| formula | symmetry | system | theory | remark | result |
|---|---|---|---|---|---|
| Pd5Mg | Cmmm | +2.4% (001) biaxial strain, out-of-plane dimension fixed | PET-MAD-S 1.6 (machine-learned potential) | - | frequency of the lowest Γ-point optical mode (negative values denote imaginary frequencies) 100.5 cm^-1 |
| trigonal Se | - | under uniaxial strain of +2% in the [0001] direction | r2SCAN+rVV10 | - | strain energy E_s 2.028 meV per atom; axial stress under uniaxial loading (tensile positive) 1.239 GPa |
| ZnMgSi2Sb3P | P1 | under uniaxial strain of -0.8% in the [001] direction | r²SCAN | - | frequency of the lowest Γ-point optical mode (negative values denote imaginary frequencies) 62.44 cm^-1 |
| GaInP2 | Pmn2_1 | - | r²SCAN | - | V/N 23 Å^3/atom |
| YSc2In3Te6 | C2/m | - | PBEsol | - | ΔH_f -0.9 eV/atom |
| CaLi2OS | P4/mmm | - | SevenNet-l3i5 (machine-learned potential) | - | V/N 15 Å^3/atom |
| Heusler InCu2Sc | Fm-3m | biaxial ε_∥ = -2%, (001) plane | r2SCAN+D3(BJ)-ATM+SOC | - | density of states within about 0.2 eV of the Fermi energy 0.341 states/eV per atom; mean magnitude of the group velocity on the Fermi surface 6.136 10⁵ m/s; strain energy E_s 5.337 meV per atom; mean in-plane stress (negative in compression) -2.655 GPa |
| SrCa2Zn | P4mm | - | PBEsol | - | V/N 34 Å^3/atom |
| In2TlCsCl4 | P2/m | - | PBEsol | - | calculated energy gap 2.1 eV |
| WCaS4 | I4_1/a | - | PET-MAD-S 1.6 (machine-learned potential) | - | shear modulus (VRH average) 17.03 GPa; VRH-averaged elastic modulus E 45.23 GPa; elastic constant C11 74.33 GPa; elastic constant C12 32.96 GPa; elastic constant C13 32.10 GPa; elastic constant C33 56.06 GPa |
| SnZnSSe | R-3m | - | LDA | - | density of states within about 0.2 eV of the Fermi energy 0.119 states/eV per atom |
| SnS2 | R-3m | biaxial ε_∥ = +1.6%, (0001) plane | PET-MAD-S 1.6+D3(BJ) (machine-learned potential) | - | strain energy E_s 5.887 meV per atom; mean in-plane stress (negative in compression) 2.514 GPa |
| GaIn5As6 | C222 | - | PBEsol | - | V/N 27 Å^3/atom |
| Cu2InNi | I-4m2 | - | r2SCAN+rVV10 | - | V/N 13 Å^3/atom |
| AuCuAl2Te4 | I-42m | - | PBEsol | without LO-TO splitting | highest-frequency Γ mode without LO–TO splitting 332 cm^-1 |
| LiAlSe2 | I-42d | - | HSE06 | - | ΔH_f -1.2 eV/atom |
| 2H-WTe2 | - | - | r2SCAN+rVV10 | - | V/N 26 Å^3/atom |
| GaLaSe2 | P2_1 | - | r²SCAN | - | calculated smallest direct gap 1.104 eV |
| Ag2Rh5 | I4/mmm | +3% uniaxial strain along [001], other dimensions held | AM05 | - | calculated energy gap 0.0 eV |
| In4P2AsSb | I-42m | - | LDA | - | V/N 28 Å^3/atom |
| Mg2NiO3 | Immm | -1.5% uniaxial strain along [100] | HSE06 | - | V/N 9 Å^3/atom |
| Al2Ag2Mg | C2/m | biaxial ε_∥ = +1.2%, (001) plane | LDA | - | V/N 17 Å^3/atom |
| tetragonal TiPbO3 | P4mm | biaxial ε_∥ = +3%, (110) plane | r2SCANh | - | calculated energy gap 2.9 eV |
| SnCuPdAu | I-4m2 | - | rev-vdW-DF2 | doubtful: it relaxed to a cell whose proportions differ from the given one's by over 8% | V/N 17 Å^3/atom |